Computed values

Calculations on the etch step (*O)2(*S)SiF + HCl(g) → (*O)2SiClF + *SH (HCl breaking the Si-S back bond; S in place of one of the site's O neighbours) on α-cristobalite SiO2(101) with 4.9 single silanols per nm² (1.63 nm² cell) with r2SCAN+rVV10 (remark: so low a frequency is only rough) yield a ν<sub>imag</sub>(TS) (lower bound) of 189 cm-1.